DFT-r2SCAN run on SrAu₂Si₂ (I4/mmm), dilute P dopant (remark: it replaces Si; with a chemical potential of 0.0 eV for the replaced atom) finished: heat of solution from its element = -0.34 eV
r2SCAN+rVV10 run on La₆SiP₂Se₃(112̄) (C2/m), terminated by La₆SiP₂Se₃ over La₆SiP₂Se₃ finished: work function = 2.87 eV
r2SCAN+U run on BaMn₃(P₂O₇)₂(101̄) (P2₁/c), terminated by a half-occupied layer of O over Mn, a half-occupied layer of O, a half-occupied layer of O, P, a half-occupied layer of O and O finished: outer atoms move out from slab middle (O) = 0.08 Å
DFT-r2SCAN run on HfRh₄Zn₂Si(112) (P4/mmm), terminated by 2 Rh over HfZn₂Si finished: tensile surface stress averaged over directions = 3.3 N/m
r2SCAN with HSE06 band edges run on Cu3PSe3S (Cm), Mg on Cu's site, site 2a at 0 0 0, in the growth that favours it most (remark: further charges may be stable) finished: formation energy with Fermi level at valence band top (charge +1) = 0.45 eV, formation energy with Fermi level at valence band top (charge 0) = 1.55 eV
DFT-HSE06 run on Cu₂ZnSiSe₃S (Pmn2₁), disordered solid solution finished: gaps to the conduction edge at other points (near k = (0, 0, 0.4)) = 2.28 eV
DFT-r2SCAN run on ScInS2 (P63/mmc), (0001) surface, ending in half a plane of In over S finished: surface energy = 0.07 J/m2
DFT-r2SCAN run on Cs3NaPb4 (Cmcm), (110) surface, ending in 2 Cs over Pb finished: tensile surface stress averaged over directions = 0.3 N/m